rhombohedral HgCsSb in R3m by DFT (PBEsol) (remark: without LO-TO splitting) -> ω_max(Γ) 126 1/cm